Computed values

* gaseous TiCl4, name: titanium tetrachloride: binary-encounter-Bethe (BEB) theory on G0W0 levels//ωB97X-D3(BJ) (remark: not checked against measurements) peak electron-impact TICS 16.5 Å², E(σ_max) for electron-impact ionization 71 eV